DFT results

1. PbHg2ZnTe2S2 (Pmm2): r2SCAN (remark: doubtful: the cell and its end members may not have kept one structure) mixing enthalpy with respect to Pmm2 PbHg2ZnTe4 and Pmm2 PbHg2ZnS4 66.56 meV per atom